Computed values

transition-state theory on rev-vdW-DF2 on r2SCAN+rVV10 geometries run on one He atom on free-standing graphene with a trivacancy (remark: not checked against measurements; assumes that the spin changes freely; rough, by a factor of ten or more; no tunnelling) finished: per-pore rate of crossing the membrane barrier as log₁₀(r/s⁻¹), from the free gas at 25 °C and 1 bar = -19.2, per-pore rate of crossing the membrane barrier as log₁₀(r/s⁻¹), from the free gas at 400 °C and 1 bar = -4.7
r2SCAN+rVV10 run on pristine tetragonal SrTiO₃(001) with SrO termination, etch step CF3I(g) → CF3 (on 1 O and 2 Sr) + I (on 2 Sr), with the surface's Ti-O, Sr-O and Sr-O parted (CF3I breaking its C-I bond), surface unit cell of 1.21 nm² finished: net Bader charge on the reacting Sr atom at the saddle point = 1.61 e, net Bader charge on the reacting O atom at the saddle point = -1.20 e, net Bader charge on the reacting C atom at the saddle point = 1.82 e, net Bader charge on the reacting I atom at the saddle point = -0.25 e
DD-PBE0 on HSE06 geometries run on 3C-gallium monophosphide, vacancy–Te complex (V_Ga–Te_P), charge +1, spin 3/2, about C3v symmetry, nucleus: P with 4 Ga at 2.35 to 2.38 Å, 6.68 Å from the atom with the most spin, mean of 3 alike (remark: the ground state is unsure) finished: local spin population from Voronoi analysis = 0.015 electrons
optB86b-vdW on r2SCAN geometries run on ZrC in Fm-3m, Cd migration by the vacancy mechanism, on C's site, paired with a vacancy of C (remark: not checked against measurements; activation energies built on it missed their lab check) finished: 3D migration barrier = 3.36 eV, peak energy of the highest impurity–vacancy exchange step, measured from the most strongly bound impurity–vacancy pair = 2.21 eV